At the HSE06 level, Mg5Se3Te2 in No. 160 shows a ΔH_f of -1.24 eV/atom.

According to rVV10, Ga2Se2S in No. 8 (-3% biaxial strain in the (100) plane) (remark: without LO-TO splitting) has a highest-frequency Γ mode without LO–TO splitting of 337 1/cm.

At the HSE06 level, ZnInGaTe2S2 in No. 1 shows a ρ of 4.909 g/cm3, a mean nearest-neighbour distance of 2.436 Å, a unit cell dimension a of 5.588 Å, a unit-cell edge length b of 5.824 Å, a c-axis lattice parameter of 7.021 Å and an average bond length from Te to its 3 closest atoms of 2.696 Å.

At the PBEsol level, ZrNiAl in No. 194 shows a calculated VBM–CBM gap of 0.00 eV.

According to r2SCAN, zinc molybdate in No. 15 has a ΔH_f of -1.92 eV/atom. Experiment gives ZnMoO4 (P-1) a formation enthalpy of -1139.7 kJ/mol, or -1.9687 eV/atom.

According to r2SCAN+D3(BJ), TeCl3 in No. 8 (at 4 GPa) has a cell volume per atom of 24.8 Å^3/atom.

At the SevenNet-0 (machine-learned potential) level, Mn2Ge in No. 194 (+0.5% biaxial strain in the (0001) plane) shows a lowest Γ-point phonon frequency excluding acoustic modes (imaginary reported as negative) of -101.7 1/cm.

According to HSE06, TlGa2Al3As6 in No. 156 has a conduction-band effective mass of 0.07 m0.

At the PBEsol level, Ba2Se3 in No. 2 shows a static k value of 19.6.

At the r2SCAN+SOC level, Y2NBi in No. 129 (-2% biaxial strain in the (110) plane) shows a cell volume per atom of 22.6 Å^3/atom.

According to PBEsol, RbAlBr5Cl in P1 has a calculated VBM–CBM gap of 2.25 eV.

According to r2SCAN+rVV10, YNi3Cu2 in No. 191 has a ΔH_f of -0.25 eV/atom.

At the PBEsol level, barium monoxide in No. 194 shows a calculated smallest direct gap of 2.162 eV. Measurements on BaO (NaCl type, Fm-3m) find a smallest direct gap of 3.98 eV (single crystal, 2 K, direct gap at X point).

According to PBEsol, Ti4In3 in No. 191 has a B_0 of 108 GPa.

At the PBE0-1/3 level, Rb3KSe2 in P-4m2 shows a cell volume per atom of 42.0 Å^3/atom.

At the LDA level, SnSe in Fmm2 (at 3 GPa) (remark: without LO-TO splitting) shows a highest-frequency Γ mode without LO–TO splitting of 162 1/cm.

At the r2SCAN level, cubic potassium hexahydridosilicate shows a G_VRH of 12.94 GPa, a Young's modulus (Voigt–Reuss–Hill average) of 32.24 GPa, an elastic tensor component C11 of 36.83 GPa, an elastic tensor component C12 of 13.34 GPa and an elastic tensor component C44 of 13.80 GPa.

According to PBEsol, Al4N3As in No. 166 has a ΔH_f of -0.80 eV/atom.

According to PET-OMat-S (machine-learned potential), Ti2ZnAl3 in No. 166 has a G_VRH of 84.59 GPa, a Young's modulus (Voigt–Reuss–Hill average) of 202.1 GPa, an elastic tensor component C11 of 223.9 GPa, an elastic tensor component C12 of 49.92 GPa, an elastic tensor component C13 of 55.77 GPa and an elastic tensor component C33 of 221.6 GPa.

According to TASK, MgCdSSe in No. 160 (-1.5% biaxial strain in the (0001) plane) has a calculated VBM–CBM gap of 2.98 eV.

According to r2SCAN, Al3PNSb in No. 156 has a ρ of 3.543 g/cm3, a mean nearest-neighbour distance of 2.213 Å, a unit cell dimension a of 3.758 Å, a c-axis lattice parameter of 18.98 Å and an average nearest-neighbor distance at the 4-coordinate N site of 2.131 Å.

At the PET-OMat-S+D3(BJ) (machine-learned potential) level, CdPbSeTe in P3m1 (at 3 GPa) shows a lowest Γ-point phonon frequency excluding acoustic modes (imaginary reported as negative) of 18.53 1/cm.

At the HISS level, KLiNb2O6 in No. 146 shows a conduction-band effective mass of 0.89 m0.

According to PBEsol, WNi2Pd2 in No. 8 has a polycrystalline longitudinal elastic wave velocity v_l of 5.329 km/s, a transverse elastic wave velocity in the polycrystal of 2.659 km/s and a Debye temperature Θ_D from the average sound velocity of 377.7 K.

At the r2SCAN level, HgGeF6 in No. 148 shows a lowest Γ-point phonon frequency excluding acoustic modes (imaginary reported as negative) of 100.5 1/cm, an average high-frequency dielectric constant of 2.482 and a mean long-wavelength refractive index of 1.575.

At the PET-OMAD-S (machine-learned potential) level, MgCdSi2Sb4 in No. 82 shows an elastic tensor component C44 of 26.13 GPa, a maximum phonon frequency at Γ (simulation cell) of 331.4 1/cm, a Poisson's ratio from the Hill-averaged bulk and shear moduli of 0.329, a polycrystalline longitudinal elastic wave velocity v_l of 3.875 km/s, a transverse elastic wave velocity in the polycrystal of 1.955 km/s and a Debye temperature Θ_D from the average sound velocity of 210.6 K.

According to r2SCAN, Cs2RbKH4 in Cmmm has a calculated VBM–CBM gap of 2.43 eV.

At the SCAN level, ScTaO4 in I-4m2 shows a directional harmonic mean hole mass ⟨1/m_h*⟩⁻¹ of 1.861 m0.

At the LDA level, HfRu2Ga in No. 123 shows a ΔH_f of -0.60 eV/atom.

According to r2SCAN, SnGe4 in R3m has a cell volume per atom of 25.2 Å^3/atom.

According to LDA, Mn2OsC6As6 in P-31m has a calculated VBM–CBM gap of 0.00 eV.

At the r2SCAN level, NiGaAl in No. 216 (on the lattice of CuGaAl) shows a lowest Γ-point phonon frequency excluding acoustic modes (imaginary reported as negative) of 186.4 1/cm.